Simulation summary

Task: estimate the LAK result for CoCuHg2 in P4/mmm (remark: doubtful: it includes the strain energy of another functional's geometry).
Answer: E_form 0.69 eV/atom

Q: What does PBEsol give for ZrHfMg2O6 in I4/m, No. 87?
A: The E_form is -2.92 eV/atom.

Q: What does PBE+D3 give for AuLiTe4 in P2/c (remark: doubtful: it includes the strain energy of another functional's geometry)?
A: The E_form is -0.23 eV/atom.

Q: What does PBEsol give for In2AsSb in P-4m2, No. 115?
A: The E_form is -0.12 eV/atom.

Task: estimate the LDA result for MoVS4 in P-3m1 (remark: doubtful: it includes the strain energy of another functional's geometry).
Answer: E_form -1.18 eV/atom

Task: estimate the MACE-MPA-0 (machine-learned potential) result for TiPbO2Te in Pmm2, No. 25 (remark: doubtful: it includes the strain energy of another functional's geometry).
Answer: E_form -1.54 eV/atom

Task: estimate the PBE+D3(BJ) result for wurtzite CdTe in P63mc.
Answer: E_form -0.34 eV/atom
In experiments on CdTe (zincblende, F-43m), the formation enthalpy is -22.1 kcal/mol.

Q: What does PBE+U give for In6Ni9GdTb2 in P-62m, No. 189?
A: The E_form is -0.30 eV/atom.

Q: What does SevenNet-0 (machine-learned potential) give for Sc2O2Se in I-4m2?
A: The E_form is -2.80 eV/atom.

Task: estimate the PBE+D3(BJ) result for PtW3S8 in P-6m2, No. 187.
Answer: E_form -0.66 eV/atom

Q: What does LDA give for Au4GeSiSb4 in Amm2, No. 38 (remark: doubtful: it includes the strain energy of another functional's geometry)?
A: The E_form is 0.17 eV/atom.

Q: What does PET-OMat-S (machine-learned potential) give for HgPb2Te3 in Immm, No. 71?
A: The E_form is -0.25 eV/atom.

Q: What does rev-vdW-DF2 give for Ga2PCl in Pmn2_1, No. 31?
A: The E_form is -0.43 eV/atom.

Task: estimate the PBE result for Hf2ZrNbN4 in Pmm2.
Answer: E_form -1.58 eV/atom

Q: What does SevenNet-l3i5 (machine-learned potential) give for pyrite-type ruthenium disulfide in Pa-3, No. 205?
A: The E_form is -0.54 eV/atom.
In experiments on it, the formation enthalpy is -48.1 kcal/mol (298 K).

Task: estimate the SCAN result for WN (tungsten mononitride) in P6_3mc, No. 186 (remark: doubtful: it includes the strain energy of another functional's geometry).
Answer: E_form -0.02 eV/atom
When WN (δ, WC-type, P-6m2) is measured, the formation enthalpy is -24.5 kJ/mol (298 K).